First-principles data

| Formula | Symmetry | Functional | Electron DOS mass mde [m_0] | Conduction-band effective DOS at 300 K [cm^-3] | Energy distance from the lowest conduction band to the next [eV] | Hole effective mass [m_0] | Valence-band density-of-states effective mass [m_0] | Effective density of states in the valence band at 300 K [cm^-3] |
|---|---|---|---|---|---|---|---|---|
| Rb2LiGaAs2 | Ibam | r²SCAN+rVV10 | 2.7 | 1.1e+20 | 0.00 | 0.88 | 1.4 | 4e+19 |